First-principles data

Compound	System	Theory	Average P–O bond length over 3 bonds to the defect P [Å]	Fluorine–silicon bond distance in the defect center [Å]
low quartz (O2Si)	complex of F at the O position and P at the Si position, C1 geometry, q = 0	RPBE at r2SCAN's lattice	1.647	1.591